* gaseous Pd(MeCp)(allyl): PBE0-D3(BJ) shortest Pd–C bond distance between the central atom and a ligand 2.066 Å, r_max(Pd–C), central atom to ligand 2.407 Å, IAO partial charge of the central Pd atom 0.71 e, Bader partial charge on the Pd centre 0.36 e
* gaseous Pd(allyl), name: (allyl)palladium: ωB97X-D3(BJ) shortest distance from the central palladium atom to a ligand carbon atom 2.115 Å, largest Pd–C separation between centre and ligand 2.251 Å